BeO2 (space group Pa-3), +2% biaxial strain in the (001) plane by r²SCAN+D3(BJ)-ATM → atomic volume 7 Å3/atom